formula & symmetry & system & theory & remark & result \\
\hline
PbBa2SrTe4 & P2/m, #10 & - & LDA & doubtful & mean electron effective mass 0.25 electron masses \\
Al3ZnBa & - & (100) thin film, thickness t ≈ 13 Å & HSE06 & doubtful & density of states within about 0.2 eV of the Fermi level 0.379 states/eV per atom \\
Pb5S3Se2 & C2/m, #12 & - & PET-OMat-S (machine-learned potential) & - & shear modulus (Hill average) 24.68 GPa; Young's modulus (Hill average) 63.37 GPa; Poisson's ratio (Hill average) 0.284; longitudinal speed of sound in a polycrystal 3.282 km/s; transverse speed of sound in a polycrystal 1.804 km/s; elastic Debye temperature 196.6 K \\
MoZrTi2Se8 & - & neutral missing Se atom (VSe) (next to 1 Mo and 2 Ti) in a sheet, simulation box of 24 atoms & r²SCAN & - & height between the outermost atoms 3.228 Å; mean outward shift of the defect site's first shell of neighbours 0.387 Å; largest shift of a host atom 0.405 Å \\
Ni5Mg3O8 & R-3m, #166 & - & vdW-DF2 & not the ground state & theoretical gap between filled and empty levels 0.000 eV \\
CaPd2Sn & Pmmn & (010) surface, 10.2 Å film & PBEsol & - & surface energy 1.20 J/m² \\
Sn4MnTe4Se & I4, #79 & - & HSE06 & doubtful: it includes the strain energy of another functional's geometry & energy of mixing from MnSn4Te5 and MnSn4Se5 in the I4 structure -0.985 meV/atom \\
Mo8WTa3 & Immm, #71 & - & PET-OMat-S (machine-learned potential) & - & bulk modulus 244 GPa \\
Zr8Cu & I4/mmm & (001) surface, 6.3 Å film & HSE06 & - & theoretical band gap 0.00 eV \\
cubic BiRb3(110) & - & film thickness 12.6 Å & PBEsol & doubtful: the gap is so narrow that the bands may be crossed or inverted & theoretical smallest direct gap 0.144 eV \\
Pt4Cu & I4/m & (110) surface, 4.3 Å film & LDA & - & density of states within about 0.2 eV of the Fermi level 1.729 states/eV per atom \\
Ti5O2 & C2/c, #15 & - & r²SCAN & - & shortest distance between two atoms 2.062 Å \\